Simulation summary

At the r2SCAN+U level, sodium cobalt phosphate (#14) (remark: without LO-TO splitting) shows a highest optical phonon frequency at Γ of 1144 cm-1.
At the r2SCAN level, TiCoRuAl (#216) (remark: without LO-TO splitting) shows a highest optical phonon frequency at Γ of 343 cm-1.